DFT results

## Ti2NbSiGe5 in C2, monoclinic
r2SCAN results
shortest Ge–neighbor distance in the first coordination shell: 2.618 Å
longest Ge–neighbour distance in the first coordination sphere: 2.901 Å

## La3Ru2Ge3 in C2/m, monoclinic
r2SCAN results
shortest Ge–neighbor distance in the first coordination shell: 2.425 Å
longest Ge–neighbour distance in the first coordination sphere: 3.744 Å

## Mn2SiGe in P21, monoclinic
PBEsol results
shortest Ge–neighbor distance in the first coordination shell: 2.330 Å
longest Ge–neighbour distance in the first coordination sphere: 2.847 Å

## BaAg2GeSSe3 in Cm, monoclinic
HSE06 results
shortest Ge–neighbor distance in the first coordination shell: 2.213 Å
longest Ge–neighbour distance in the first coordination sphere: 2.356 Å

## FeCo2Ge4 in C2/m, monoclinic
PBEsol results
shortest Ge–neighbor distance in the first coordination shell: 2.250 Å
longest Ge–neighbour distance in the first coordination sphere: 2.473 Å

## PtNiGe2 in Pm, monoclinic
r2SCAN results
shortest Ge–neighbor distance in the first coordination shell: 2.363 Å
longest Ge–neighbour distance in the first coordination sphere: 2.961 Å

## A15 Nb3Ge, -1.5% (111) biaxial strain, out-of-plane dimension fixed
r2SCAN results
remark: doubtful: the cells may differ in a second way, such as a distortion that only some of them made, so their differences needn't come from the stated change
shortest Ge–neighbor distance in the first coordination shell: 2.841 Å
longest Ge–neighbour distance in the first coordination sphere: 2.854 Å

## Zr4Pt4SnGeSi2 in Pm, monoclinic
HSE06 results
shortest Ge–neighbor distance in the first coordination shell: 2.657 Å
longest Ge–neighbour distance in the first coordination sphere: 2.708 Å

## Lu3ScGe4 in Cm
r2SCAN results
shortest Ge–neighbor distance in the first coordination shell: 2.642 Å
longest Ge–neighbour distance in the first coordination sphere: 3.150 Å

## γ-PbGe4O9
r2SCAN results
shortest Ge–neighbor distance in the first coordination shell: 1.738 Å
longest Ge–neighbour distance in the first coordination sphere: 1.927 Å

## Pb3Ge5Se2Te6 in Cm, monoclinic
r2SCAN results
shortest Ge–neighbor distance in the first coordination shell: 2.559 Å
longest Ge–neighbour distance in the first coordination sphere: 3.477 Å

## Ge4Si5C3 in Cm, monoclinic
r2SCAN results
remark: doubtful
shortest Ge–neighbor distance in the first coordination shell: 1.806 Å
longest Ge–neighbour distance in the first coordination sphere: 3.287 Å

## PbGe2Cl6 in C2/m, monoclinic
r²SCAN+rVV10 results
shortest Ge–neighbor distance in the first coordination shell: 2.334 Å
longest Ge–neighbour distance in the first coordination sphere: 2.374 Å